Simulation summary

formula	case	theory	remark	result
initially bare Si(100), with buckled dimers (p(2×2)), then modified (added Cl: 13.5 per nm²)	recoil ejection of SiCl3 from the surface, kick along the outward normal to the group SiCl3 as a whole, which has 1 Si-Si bond to the surface and whose Si lies 1.88 Å below the highest atom, 1.18 nm² cell at 0 K	r2SCAN	this method missed its lab check on differences between elements' cohesive energies	unrelaxed removal energy of neutral SiCl3 (all atoms fixed) 2.68 eV
hydroxylated monoclinic HfO2(001), with 7.6 bridging OH per nm², then modified (OH replaced by Br: 3.8 per nm²)	recoil ejection of Br from the surface, kick along the outward normal to the Br atom, which has 2 Br-Hf bonds to the surface and lies 0.87 Å below the highest atom, 1.06 nm² cell at 0 K	r2SCAN+rVV10 on r2SCAN geometries	not checked against measurements	energy to remove a neutral Br atom to infinity without relaxation 5.63 eV
β-Si3N4(10-10) surface, modified from bare by replacing 2 N with 3 O (0.8 nm⁻²)	recoil ejection of SiO from the surface, kick along the outward normal to the group SiO as a whole with ligands that it shared with its neighbours, which has 3 Si-N and 1 O-Si bonds to the surface and whose Si lies 1.21 Å below the highest atom, 1.32 nm² cell at 0 K	HSE06 on r2SCAN geometries	not checked against measurements	unrelaxed removal energy of neutral SiO (all atoms fixed) 12.61 eV
(100)-oriented Si0.5Ge0.5 (2×1 reconstruction, starting termination of one H per dimer atom, subsequent HF uptake of 3.3 nm⁻²)	recoil ejection of H from the surface, kick along the outward normal to the H atom, which has 1 H-Ge bond to the surface and lies 1.79 Å below the highest atom, 1.22 nm² cell at 0 K	r2SCAN+rVV10 on r2SCAN geometries	not checked against measurements	energy to remove a neutral H atom to infinity without relaxation 3.21 eV
amorphous SiO2 with free surface OH in reconstructed form, with HCl added at 4.1 per nm²	recoil ejection of SiCl2 from the surface, kick along the outward normal to the group SiCl2 as a whole, which has 2 Si-O bonds to the surface and whose Si lies 1.29 Å below the highest atom, 1.45 nm² cell at 0 K	r2SCAN	not checked against measurements; a learned potential made the glass	unrelaxed removal energy of neutral SiCl2 (all atoms fixed) 10.22 eV